Computed values

α-Al2O3 in R-3c, F on O's site next to Mg on Al's site, charge +1, spin 1/2, about C1 symmetry, nucleus: Mg with 1 F at 1.93 Å and 5 O at 1.93 to 2.22 Å, part of the defect, 2.22 Å from the atom with the most spin / hybrid DFT (HSE06) (remark: HSE06, which gave the structure, may spread the hole too far; the isotropic part lacks core polarization) / ²⁵Mg A-tensor eigenvalue closest to zero: 1.38 MHz / intermediate-magnitude principal value of the ²⁵Mg hyperfine tensor: 3.03 MHz / largest-magnitude principal value of the ²⁵Mg hyperfine tensor: 3.04 MHz